Formula; Symmetry; Case; Theory; Remark; Result
dissociation step Mo(HCl)(NH2)Cl(ad) → Mo(NH2)Cl(ad) + HCl(ad) on β-Mo2N(001) with mixed Mo/N termination; -; -; harmonic transition-state theory on RPBE//rev-vdW-DF2; only an estimate, as no saddle converged; "log10 of the forward rate constant in s⁻¹ at 200 °C 11.5; log10 of the forward rate constant in s⁻¹ at 300 °C 11.7; log10 of the forward rate constant in s⁻¹ at 400 °C 11.8"
gas-phase reaction Y(OtBu)3 → Y(OtBu)2 + OtBu; -; -; a collision-limit estimate on ωB97M-V//PBE0-D3(BJ); not checked against measurements; "log10 of an upper bound on the high-pressure rate constant in s⁻¹ at 200 °C -33.3; log10 of an upper bound on the high-pressure rate constant in s⁻¹ at 300 °C -24.2; log10 of an upper bound on the high-pressure rate constant in s⁻¹ at 400 °C -17.7"
the aqueous cleavage of the Hf-O bond of Hf(OH)3-OSi(OH)3 (a cluster model of a silicate of Hf) by HF2⁻; -; 3 further explicit waters, etchant at 1 mol/L, a path on which the metal first binds the new group; r²SCAN-D4/SMD//B3LYP-D4; "this method missed its lab check; no saddle was found, so a constrained structure stands in for it; includes the metal's uptake of water; the metal may hold too few waters; forms with a further bridge, which can be much lower, were left out"; ΔG_TS4 relative to the sum of the isolated reactants (Hf-O scission, T = 25 °C) -67.9 kJ/mol
t-Hf0.5Zr0.5O2 (112) slab in vacuum (P42/nmc, 7 cation layers); -; indexed on a 3.6 × 3.6 × 5.2 Å cell, Hf and Zr in alternate planes, bare; r²SCAN on r²SCAN+rVV10 geometries; "not checked against measurements; the film left that phase as it relaxed, and what it became depends on the search"; "surface excess energy per unit area relative to the parent crystal, averaged over both sides 1.630 J/m²; energy with respect to the bulk monoclinic (P21/c) phase 647.0 meV per cation; absolute vacuum-level difference between the two surfaces 0.01 eV"
monoclinic ZrO2; P21/c; F on O's site, charge 0, spin 1/2, on the O site with 3 Zr at a mean 2.09 Å, about C1 symmetry; DD-PBE0 on HSE06 geometries; -; "total net spin on fluorine atoms 0.01 electrons; total net spin on oxygen atoms 0.30 electrons; total net spin on zirconium atoms 0.69 electrons"
the reaction SiHI* → SiI* + H* on Si-terminated NbSi2(10-12); -; -; optB88-vdW//rev-vdW-DF2; "not checked against measurements; a pose with a barely broken bond is lower"; reaction energy E_rxn, non-interacting separate adsorbates -0.45 eV
a-SiO2 (4.1 OH/nm²); -; "tetrakis(dimethylamido)hafnium adsorbed on a full inhibitor layer of bis(dimethylamino)dimethylsilane (bound by SiMe2(NMe2)2 + H* → SiC4H12N* + C2H7N; 2.1 per nm²), 1.45 nm² cell"; transition-state theory on rev-vdW-DF2//r²SCAN+rVV10; "not checked against measurements; one patch of a glass that a learned potential made; the slab has a lower form; with estimated vibrations"; log10(k_des/s⁻¹) for molecular desorption at 150 °C 12.9
GaN (wurtzite), Ca content 8.33% and Zr content 8.33% of cation sites; -; stress-free, one quasi-random Ga40Ca4Zr4N48 cell; r²SCAN+rVV10; -; "cell volume per cation 24.14 Å3; lattice constant ratio (c/a) 1.600; mean wurtzite internal parameter u 0.3819"
one F atom replacing one Si atom 4.5 Å under the Si-terminated (011) face of IrSi; -; axes b < a < c; r²SCAN+rVV10 on rescaled rev-vdW-DF2 geometries; the same calculation in rev-vdW-DF2 missed its lab check on pure metals; substitutional formation energy E_f (μ_F from gaseous HF minus 1/2 H2, μ_Si from bulk solid Si) 4.43 eV
amorphous Si3N4 surface with 4.3 NH2 nm⁻² and 4.3 NH nm⁻²; -; "reaction [C5H7O2]* + Hf(OtBu)4 → OtBu* + [C5H7O2]Hf(OtBu)3 (Hf(OtBu)4 = tetrakis(tert-butoxo)hafnium) at a full inhibitor layer of acetylacetone (enol) (bound by Hacac + NH2* → C5H7O2* + NH3; 3.4 per nm²), less one molecule per cell,, 1.16 nm² cell"; rev-vdW-DF2//r²SCAN+rVV10; "not checked against measurements; crowded by its periodic images; from a constrained structure, not a true saddle; its edge-sharing tetrahedra may be unusually reactive; one patch of a glass that a learned potential made; the slab has a lower form"; activation energy from the adsorbed state 4.98 eV
gas-phase ion-pair dissociation e⁻ + MoCl5(NH2) → MoCl4(NH2)⁺ + Cl⁻ + e⁻; -; -; r²SCAN-D4//ωB97X-D3(BJ); not checked against measurements; thermochemical reaction threshold ΔE(0 K) 6.54 eV
hydrogenated amorphous silicon, with 10% H (modelled as H12Si108); -; reaction Si-H + H2O → Si-OH + H2 of one molecule with one Si-H bond, at one 1.5 Å bond picked for a low transition state, with the attacked Si bonded to H at 1.50, Si at 2.30, Si at 2.32 and Si at 2.32 Å, and the leaving H to 1 Si; r²SCAN on r²SCAN+rVV10 geometries; "barely checked against measurements; a learned potential made the glass; some cells of the glass have a lower form; probably about 0.2 eV too low, to judge by coupled cluster on molecules"; energy of the activated complex relative to the free gas and the bare glass 1.33 eV
interstitial O atom in the vicinity of the a-SiO2/a-InGaZnO4 interface; -; 3.2 Å into the amorphous InGaZnO4 from interface 2, bonded to 2 In + 1 O at charge +1, bonded to 3 In + 1 Zn at charge -2; HISS; "one site in one model; includes a wider rearrangement of the stack; the same calculation in HSE06 missed its lab check"; "defect effective U parameter centered on charge state 0 1.68 eV; defect effective U parameter centered on charge state -1 -1.71 eV"
adsorbed WCl6 on bare Cu(111); -; coverage 1.14 per nm², intact; r²SCAN+rVV10; this method missed its lab check; adsorption energy (negative if bound) -2.40 eV
gas-phase reaction GeH2Br2 → GeHBr2 + H; -; -; a collision-limit estimate on PBE0-D3(BJ); not checked against measurements; "log10 of an upper bound on the high-pressure rate constant in s⁻¹ at 200 °C -17.6; log10 of an upper bound on the high-pressure rate constant in s⁻¹ at 300 °C -11.5; log10 of an upper bound on the high-pressure rate constant in s⁻¹ at 400 °C -7.3"
wurtzite AlN with In on 33.3% of the cation sites; -; (0001) film at -3% biaxial strain, one quasi-random Al32In16N48 cell, uniform polarization reversal through the layered hexagonal structure; HSE06 on r²SCAN+rVV10 geometries; -; computed band gap (at the transition state) 2.30 eV
an isolated pair of neutral Li and Be atoms; -; lowest electronic state found, the interaction energy over the bare nuclei's repulsion; scalar-relativistic r²SCAN; not checked against measurements; "screening function φ(0.05 Å) 0.772; screening function φ(0.07 Å) 0.702; screening function φ(0.1 Å) 0.619; screening function φ(0.125 Å) 0.563; screening function φ(0.15 Å) 0.517; screening function φ(0.2 Å) 0.441"
the Σ33 (714)[11-2] symmetric tilt grain boundary in bcc Nb; -; -; r²SCAN + Landauer transport; this method missed its lab check; "specific resistance 0.596 fΩ m²; R̄ 53.0 %; Landauer conductance per unit area 0.8890 ×10¹⁵ S/m²"
amorphous phase of In-Ga-Zn-O with 4:2:3 cation stoichiometry; -; "O atom (bonded to 1 In, 1 Ga and 2 Zn; 2.70 Å from the defect) at interstitial H (charge -1; as H on metal; nearest metals In at 1.8 Å, In at 2.2 Å, Zn at 2.4 Å, In at 2.5 Å and In at 3.1 Å)"; HSE06 on r²SCAN geometries; "such values missed their lab check; a learned potential made the glass; usually not the lowest form at this charge"; ¹⁷O quadrupole coupling constant (C_Q) -2.24 MHz
MgO; Fm-3m; P on O's site, net spin 1 μB at charge 0 and 0 μB at charge -1; HSE06; -; "(0/−) acceptor level above the valence band 3.14 eV; (0/−) acceptor level below the conduction band 3.40 eV"
the gas-phase reaction SiCl3(NEt2) → SiCl2(NEt2) + Cl; -; -; a collision-limit estimate on r²SCAN-D4//PBE0-D3(BJ); not checked against measurements; "log10 of an upper bound on the high-pressure rate constant in s⁻¹ at 200 °C -32.0; log10 of an upper bound on the high-pressure rate constant in s⁻¹ at 300 °C -23.4; log10 of an upper bound on the high-pressure rate constant in s⁻¹ at 400 °C -17.4"
cubic CoSi2; Fm-3m, #225; Zn incorporated on the Co sublattice (ZnCo); PBEsol + defect scattering theory; not checked against measurements; residual resistivity per atomic percent in the dilute limit 2.63 μΩ cm per at.%
atomic B adsorbed on Al-terminated Al3Ti(110); -; -; rev-vdW-DF2; the surface itself rearranges; "net QTAIM charge on the adsorbate -2.23 e; ΔΦ upon adsorption (1 adsorbate per 1.4 nm²) -0.09 eV; largest harmonic frequency of the adsorbed species 677 cm⁻¹"
rutile TiO2 with 5 Sn for Ti in 8 formula units; -; one quasi-random cell, stress-free, space group Imm2, the ideal rutile cell's axes a ≤ b; PBEsol; not checked against measurements; "length of lattice vector a 4.714 Å; unit cell parameter b 4.714 Å; cell parameter along the c axis 3.113 Å; cell volume per formula unit 34.59 Å3; maximum deviation from 90° of the angles between lattice vectors 0.3 degrees"